Simulation summary

ZrN in Fm-3m, #225, H randomly substituted for N, 2.9 per 100 lattice sites, or 6% of the N sites; r²SCAN on PBEsol geometries; density of states at the Fermi level: 0.33 states/(eV atom)
MoP in P-6m2, free-standing 0.84 nm thick (10-10) film, 6 atomic layers, unlike faces with the top one P-terminated, with 9.7 Cl atoms/nm² adsorbed in an ordered layer on the top face; r2SCAN meta-GGA; DOS at E<sub>F</sub> per conductor atom: 0.660 states/(eV atom)
NiSi in Pnma, #62, hydrogen atoms inserted at random interstitial positions, 3.1 per 100 lattice sites; LDA on PBEsol geometries; density of states at the Fermi level: 0.27 states/(eV atom)
ZrAl in Cmcm, #63, Zr randomly substituted for Al, 6.2 per 100 lattice sites, or 12% of the Al sites; r²SCAN on PBEsol geometries; density of states at the Fermi level: 0.65 states/(eV atom)
TiAl in P4/mmm, #123, randomly distributed Ti vacancies, 11.8 per 100 lattice sites, or 24% of the Ti sites; DFT (PBEsol) (remark: the lattice partly rebuilt itself on relaxing; a cell changed shape, which a film might not allow; not fully relaxed); density of states at the Fermi level: 0.79 states/(eV atom)
AuAl in P21/m, randomly placed Al atoms on Au sites, 6.0 per 100 lattice sites, or 12% of the Au sites; r²SCAN on PBEsol geometries (remark: the perfect host distorts too; a cell changed shape, which a film might not allow); density of states at the Fermi level: 0.22 states/(eV atom)
IrSi in Pnma, #62, disorder due to antisite defects, long-range order parameter 0.50, where 1 is ordered and 0 random; r²SCAN on PBEsol geometries (remark: the lattice partly rebuilt itself on relaxing; a cell changed shape, which a film might not allow; not fully relaxed); density of states at the Fermi level: 0.33 states/(eV atom); E − E<sub>perfect</sub> per atom: 0.340 eV/atom
PtAl in P2<sub>1</sub>3, #198, freestanding 0.49 nm (100) film, 4 atomic layers, both faces Al/Pt-terminated and cut 0.92 Å above the next Al/Pt layer; PBEsol + non-self-consistent spin-orbit coupling on rescaled r²SCAN geometries; density of states at the Fermi level: 0.398 states/(eV atom)